First-principles data

Formula; Theory; Shortest bond from adsorbate C to surface Ru [Å]; Shortest bond from adsorbate C to surface Si [Å]; Shortest bond from adsorbate O to surface Si [Å]; Shortest bond from adsorbate Si to surface Ru [Å]; Shortest bond from adsorbate Si to surface Si [Å]; Shortest bond from adsorbate H to surface Ru [Å]
SiH2OC(CH3)(CHC(CH3)(O)) adsorbed on Ru/Si-terminated CsCl-type RuSi(110); rev-vdW-DF2; 2.26; 2.42; 1.70; 2.35; 2.81; 1.72